{"compound": "BaSiF6 (barium hexafluorosilicate)", "space_group": "Fm-3m, cubic", "method": "PBE0", "computed band gap [eV]": 9.82}
{"compound": "Co1 Ge1 Zr1", "space_group": "P4/nmm, tetragonal", "method": "DFT (r2SCAN)", "magnetic moment [μB per atom]": 0.29}
{"compound": "Br6 Ga2 I1 Li1", "space_group": "P2_1, monoclinic", "method": "r2SCAN+rVV10", "bulk modulus [GPa]": 10}
{"compound": "NaLuHf2O6", "space_group": "R3", "method": "r2SCAN+rVV10", "volume [Å³ per atom]": 12.9}